Simulation summary

We ran r²SCAN on NbO4Tl [P2/c] and found that its theoretical E_g^dir (with SOC) is 2.75 eV.

We ran r²SCAN on Ba2InO6Pa [Fm-3m] and found that its theoretical E_g^dir (with SOC) is 3.33 eV.

We ran r2SCAN+rVV10 on ClI2Tl3 [C2/c] and found that its theoretical E_g^dir (with SOC) is 2.03 eV.

We ran r2SCAN+rVV10 on CsI6SnY [P312] and found that its theoretical E_g^dir (with SOC) is 2.73 eV.

We ran r²SCAN on BeS3ScTl [Cmcm] and found that its theoretical E_g^dir (with SOC) is 2.15 eV.

We ran r2SCAN+rVV10 on AuCsI2 [C2/m] and found that its theoretical E_g^dir (with SOC) is 3.20 eV.

We ran r²SCAN on Al3B4O12Tl [R32] and found that its theoretical E_g^dir (with SOC) is 2.25 eV.

We ran r2SCAN+rVV10 on AsBaBiCa2 [P4mm] and found that its theoretical E_g^dir (with SOC) is 1.36 eV.

When AcNSb2Sr3 [Immm] is calculated with r2SCAN+rVV10, the theoretical E_g^dir (with SOC) is 0.54 eV.

When thallium titanyl phosphate [Pnna] is calculated with r²SCAN, the theoretical E_g^dir (with SOC) is 2.67 eV.

When F10Hg3Rb4 [I4/mmm] is calculated with r²SCAN, the theoretical E_g^dir (with SOC) is 3.08 eV.

When IrSnV [F-43m] is calculated with r²SCAN, the theoretical E_g^dir (with SOC) is 1.13 eV.

When Ca2K3O6Sb [C2/m] is calculated with r²SCAN, the theoretical E_g^dir (with SOC) is 3.67 eV.

We ran r2SCAN+rVV10 on CH6Br3HgP [P1] and found that its theoretical E_g^dir (with SOC) is 2.69 eV.

We ran r2SCAN+rVV10 on Br8Cs3Hg2Tl [P-3m1] and found that its theoretical E_g^dir (with SOC) is 2.45 eV.

When Ca4Bi2O9 [P21/c] is calculated with r²SCAN, the theoretical E_g^dir (with SOC) is 1.68 eV.